- Ag at the [-111] Σ13 (431) symmetric tilt grain boundary in fcc Cu, Cu-site substitution, d = 1.3 Å from the GB plane, GB area per solute 0.98 nm²: r2SCAN meta-GGA (remark: this method missed its lab check) segregation energy from a substitutional site in bulk Cu (negative if bound) -0.27 eV